DFT results

crystal  space group  case  theory  result
AuP3O8  C2/m, No. 12  -  r2SCAN  cell volume per atom 12.7 Å³ per atom
Nb2MnFeIr2Al2  P-4m2, No. 115  -0.75% biaxial strain in the (001) plane  MS1  cell volume per atom 14.0 Å³ per atom
Pd7Al  I4/mmm, No. 139  +1.6% biaxial strain in the (001) plane, other dimensions held  r2SCAN  mean nearest-neighbor separation 2.743 angstrom; distance from palladium to the closest atom in its first coordination shell 2.726 angstrom; distance from Pd to its farthest first-shell neighbor 2.838 angstrom
Cs2Sc2Bi2S  I4/mmm, No. 139  -  r2SCAN  electronic density of states near the Fermi level (within about 0.2 eV) 0.256 states/eV per atom